Computed values

[DD-PBE0 on HSE06 geometries] C (space group No. 227), sulfur–aluminum defect pair (S(C)–Al(C)), charge 0, spin 1/2, about Cs symmetry, nucleus: S with 3 C at 1.71 to 1.72 Å and 1 Al at 2.01 Å, part of the defect and with the most spin (remark: the isotropic part lacks core polarization): isotropic ³³S hyperfine constant = 250 MHz, anisotropic ³³S hyperfine parameter b (A∥ = a + 2b) = 18.3 MHz
[r2SCAN on HSE06 geometries] diamond-cubic Ge, sulfur-vacancy complex (V(Ge)–S(Ge)), at the measured lattice, charge +1, spin 1/2, about Cs symmetry, nucleus: S with 3 Ge at 2.41 Å, part of the defect, 3.95 Å from the atom with the most spin (remark: probably depends on the cell's size; sensitive to the k-mesh; the isotropic part lacks core polarization): isotropic ³³S hyperfine constant = -0.10 MHz, anisotropic ³³S hyperfine parameter b (A∥ = a + 2b) = 0.13 MHz
[HSE06] α-quartz SiO2 (space group P3221), B on Si's site next to S on O's site, charge 0, spin 1/2, about C1 symmetry, nucleus: S with 1 Si at 2.09 Å, part of the defect and with the most spin (remark: the isotropic part lacks core polarization): isotropic ³³S hyperfine constant = 9.98 MHz, anisotropic ³³S hyperfine parameter b (A∥ = a + 2b) = 83.4 MHz
[PBEsol on HSE06 geometries] baddeleyite-type HfO₂, vacancy–sulfur defect pair (V(O)–S(O)), charge +1, spin 1/2, on the O site with 3 Hf at a mean 2.08 Å and the O site with 3 Hf at a mean 2.08 Å, about C1 symmetry, nucleus: S with 4 Hf at 2.37 to 2.94 Å, part of the defect, 3.82 Å from the atom with the most spin (remark: the isotropic part lacks core polarization): isotropic ³³S hyperfine constant = 30.2 MHz, anisotropic ³³S hyperfine parameter b (A∥ = a + 2b) = 2.99 MHz
[r2SCAN on HSE06 geometries] wurtzite GaN, sulfur–iron defect pair (S(N)–Fe(Ga)), charge 0, spin 2, about Cs symmetry, nucleus: S with 3 Ga at 2.23 to 2.24 Å and 1 Fe at 2.29 Å, part of the defect, 2.29 Å from the atom with the most spin (remark: the isotropic part lacks core polarization): isotropic ³³S hyperfine constant = 13.3 MHz, anisotropic ³³S hyperfine parameter b (A∥ = a + 2b) = 1.22 MHz